DFT results

According to ωB97M-V//ωB97X-D3(BJ), the gas-phase dissociative ionization e⁻ + Htfac → CF3C(OH)CHCO + CH3⁺ + 2 e⁻ (parent molecule: trifluoroacetylacetone (enol)) has a 0 K thermochemical threshold energy of 13.62 eV. At the HSE06 ΔSCF on r²SCAN geometries level, an In atom (neighbours O at 2.04, 2.10, 2.12 and 2.23 Å; H at 1.77 Å; nearest metal Zn at 2.99 Å; 1.77 Å from the defect) at an O vacancy holding one H (charge +1; as H on metal; the missing O was bonded to 4 In; nearest metals In at 2.0 Å, In at 2.3 Å, In at 2.4 Å, In at 2.4 Å and In at 3.4 Å) in amorphous In-Ga-Zn oxide (In:Ga:Zn = 3:1:2) (remark: not checked against measurements; a learned potential made the glass; the structure isn't a minimum in HSE06; includes a lasting rearrangement of the glass; without the cell's charged background, about 0.2 eV higher per unit of positive charge) shows an In 3d chemical shift in binding energy, referenced to the average of all In sites in the defect-free film of 0.12 eV. According to scalar-relativistic LDA, an isolated pair of neutral Ne and Tc atoms (lowest electronic state found, relative to the separate atoms) (remark: not checked against measurements) has an interatomic potential at 0.2 Å of 8114.0 eV, an interatomic potential at 0.25 Å of 5030.0 eV, an interatomic potential at 0.3 Å of 3272.1 eV, an interatomic potential at 0.35 Å of 2232.5 eV, an interatomic potential at 0.4 Å of 1588.9 eV and an interatomic potential at 0.45 Å of 1164.8 eV. According to HISS, an As dangling bond (backed by one As, one Ga and one In) with added F near the interface of Al2O3 on As-terminated In0.5Ga0.5As(001) (0.9 Å beneath the top (001) surface of In0.5Ga0.5As, As-terminated, in contact with Al2O3, interface 1) (remark: one site in one model; the site was built around H, so may be tight; a lower structure may be missing; the passivant doesn't stay bonded at the defect; the defect moves or rebonds away from this site; not checked against measurements) has a reaction energy ΔE of passivation by atom exchange with F2 molecules, for a Fermi level in the middle of the In0.5Ga0.5As band gap (ΔE < 0 if exothermic) of -4.59 eV and a passivation reaction energy (negative if exothermic) from HF, releasing 1/2 H2 (Fermi level at mid-gap of In0.5Ga0.5As) of -1.55 eV. At the r²SCAN+rVV10 level, SiH4 on clean Al(111) (molecularly adsorbed at 0.91 per nm²) shows a work function change upon adsorption of -0.08 eV. At the r²SCAN ΔSCF on r²SCAN+rVV10 geometries level, a C atom (bonded to 3 C) of intact adsorbed Pt(MeCp)Me3 on bare Mo(110) slab (adsorption density 0.89 nm⁻²) (remark: not checked against measurements; partly dissociated, with a bond stretched by over 18%) shows a core-level C 1s binding-energy shift (relative to C bonded to 3 C and Pt in gaseous Pt(MeCp)Me3, after adding the adsorbate-free surface's work function) of -2.02 eV, an initial-state part of the C 1s shift (relative to C bonded to 3 C and Pt in gaseous Pt(MeCp)Me3, after adding the adsorbate-free surface's work function) of 0.38 eV and a final-state (screening) part of the C 1s shift (relative to C bonded to 3 C and Pt in gaseous Pt(MeCp)Me3, after adding the adsorbate-free surface's work function) of -2.40 eV. According to ωB97X-D3(BJ), the NbI4 + HI abstraction channel of the gas-phase H + NbI5 reaction has a S(products) − S(reactants) at 298 K and 1 bar of 52.1 J/(mol K) and a ΔZPVE from reactants to products of 12.5 kJ mol⁻¹. According to r²SCAN, F-doped amorphous In-Zn-O (one F_O, In:Zn = 1:3) (site-averaged) (remark: a learned potential made the glass; not checked against measurements; the sites that gave a value needn't be typical) has a ΔE_rxn of O vacancy filling (½F2 reference, charge 0 → +1, EF = EC, negative when favored) of -4.93 eV and a ΔE_rxn of O vacancy filling (½F2 reference, charge +2 → +1, EF = EC, negative when favored) of -4.07 eV. At the r²SCAN level, substitutional Sb solute on the Hf site at the (0001) deformation fault (I2) in Hf [P63/mmc] shows a nearest-neighbor distance of Sb on the site nearest the fault plane of 3.137 Å, a nearest-neighbor distance of Sb far from the fault of 3.127 Å and a relaxation volume Ω_rel in the bulk-like region distant from the fault of -3.0 Å^3. According to PBEsol on r²SCAN+rVV10 geometries, a free-standing (011) film of 8 cation layers cut from monoclinic (P21/c) Hf0.5Zr0.5O2 (Hf and Zr in alternate planes, with 3 H2O taken up on each face per 38 Å² cell) (remark: not checked against measurements; sensitive to the arrangement of H) has a magnitude of the vacuum-level step across the film of 0.04 eV. According to r²SCAN+rVV10, an unsupported 4-cation-layer ZrO2 (110) slab cleaved from the tetragonal P42/nmc phase (both surfaces with 2 × (2 F in place of one O) per 26 Å² cell each, indexed to a 3.6 Å × 3.6 Å × 5.2 Å cell) (remark: not checked against measurements; the film left that phase as it relaxed, and what it became depends on the search) has a Δd_1,2/d_bulk (cation layers counted from the surface, average of both surfaces) of 11.5 % and a Δd_2,3/d_bulk (cation layers counted from the surface, average of both surfaces) of -7.6 %. According to PBE0-D3(BJ)/SMD//B3LYP-D4, the aqueous reaction CH3COOH + In(OH)2(PH2)(H2O) → In(OH)2(OC(O)(CH3))(H2O) + PH3 (purely implicit solvation in pure water, undissociated molecules at 1 M) (remark: checked against only a few measurements) has a Gibbs free energy of reaction at 25 °C of 7.4 kJ mol⁻¹.